AgPdSc2 in Immm
functional: HISS
volume: 19.1 Å³/atom

HgSnN2 in I-42d
functional: optB88-vdW
volume: 16.9 Å³/atom